Within r2SCAN+rVV10, polar orthorhombic Hf0.5Zr0.5O2 (space group Pca2₁) ((011) thin film, in-plane biaxial strain -1%, one Hf16Zr16O64 quasirandom supercell, homogeneous ferroelectric switching with the path passing through the tetragonal polymorph) (remark: not checked against measurements) is found to have a ferroelectric switching energy barrier of 61.1 meV per formula unit, a half the switched polarization along c of 56.0 μC/cm² and a spontaneous polarisation normal to the film surface, P_s,⊥ of 39.9 μC/cm².
Within DFT-PBEsol, beryllium- and titanium-codoped wurtzite AlN, with 12.5% and 12.5% of cation sites occupied, respectively (zero external stress, single Al36Be6Ti6N48 SQS cell, concerted ferroelectric switching via layered hexagonal geometry) (remark: not checked against measurements) is found to have a ferroelectric switching energy barrier of 114.5 meV per formula unit, an E_reversed − E_initial (dopants fixed in place) of -0.6 meV per formula unit and a half the switched polarization along c of 128.3 μC/cm².
O-doped wurtzite AlN with O on 6.25% of anion sites and charge-compensating vacancies on 2.08% of cation sites ((0001) film at -2% biaxial strain, Al47N45O3 cell, lowest unconstrained path found for polarization reversal in 48 formula units) was studied in DFT (LDA) (remark: not checked against measurements), where its ferroelectric switching energy barrier equals 93.5 meV per formula unit.
Within HSE06 on r2SCAN+rVV10 geometries, cation–anion codoped Pca2₁ HfO2 (Sc on 6.25% of cation sites, H on 3.12% of anion sites) (0 GPa, one Hf30Sc2O62H2 quasirandom supercell, lowest of the unconstrained ferroelectric switching paths found, 32 formula units) (remark: not checked against measurements) is found to have a ferroelectric switching energy barrier of 59.6 meV per formula unit.